When Mn on Ga's site next to P on N's site in wurtzite GaN in P63mc (charge +1, spin 3/2, about Cs symmetry, nucleus: Mn with 3 N at 1.88 to 1.89 Å and 1 P at 2.21 Å, part of the defect and with the most spin) is calculated with r²SCAN on HSE06 geometries (remark: not checked against measurements), the manganese-55 quadrupolar coupling constant is -77.3 MHz.

When substitutional Mn on the Ti site (Mn_Ti) in anatase (titanium(IV) oxide) (charge 0, spin 3/2, about D2d symmetry, nucleus: Mn with 6 O at 1.89 to 1.90 Å, part of the defect and with the most spin) is calculated with HSE06 hybrid DFT (remark: not checked against measurements), the manganese-55 quadrupolar coupling constant is -17.1 MHz and the nuclear quadrupole coupling asymmetry η is 0.00.

We ran DD-PBE0 on HSE06 geometries on Mn on Al's site in α-Al2O3 in R-3c (charge 0, spin 2, about C1 symmetry, nucleus: Mn with 6 O at 1.88 to 2.08 Å, part of the defect and with the most spin) (remark: not checked against measurements) and found that its manganese-55 quadrupolar coupling constant is 82.9 MHz.